First-principles data

When gamma-MnP4 is calculated with GW (G0W0 from r2SCAN), the calculated E_gap is 0.87 eV. Experimentally, MnP4 (monoclinic 8-layer (8L), C2/c) has a band gap of 0.28 eV (single crystal, thermal gap, twice the resistivity activation energy, resistivity vs temperature).

When As2GeTe4 (R-3m) is calculated with GW (G0W0 from HSE06), the calculated E_gap is 0.40 eV.

When Ba4IrPd (C2/c) is calculated with r2SCAN+rVV10, the calculated E_gap is 0.00 eV.

We ran HSE06 on HgP2 (P63/mmc) and found that its calculated E_gap is 0.36 eV.

When AlCo2Nb2Sb (I-42d) is calculated with GW (G0W0 from r2SCAN), the calculated E_gap is 0.89 eV.

When CuLaOSe (P4/nmm) (on the r2SCAN structure) is calculated with G0W0 from PBE, the calculated E_gap is 2.73 eV. Experimentally, it has a band gap of 2.8 eV (direct).

We ran HSE06 on F9InNa2Rb3 (P-3m1) and found that its calculated E_gap is 0.26 eV.

When La(CN2)F (Cmcm) is calculated with GW (G0W0 from r2SCAN), the calculated E_gap is 4.85 eV.